bare Mo(110) vs. AlN(0001) with every outermost Al atom capped, NH2:NH3 = 3:1, initial uptake of MoCl5 after the inhibitor acetylacetone (enol) (100 Pa; a layer with a one-molecule gap in each cell wherever it stays), precursor at 10 Pa by transition-state theory on rev-vdW-DF2//r2SCAN+rVV10 (no better than guessing on published processes) (remark: this method missed its lab check on sticking probabilities; first steps on ideal surfaces, not a film's selectivity; this approach missed its lab check on selectivity; uptake on AlN may be too low; uptake on Mo(110) may be too high) -> log10 of the Mo(110)/AlN uptake rate ratio at 250 °C 4.6, log10 of the Mo(110)/AlN uptake rate ratio at 400 °C 4.7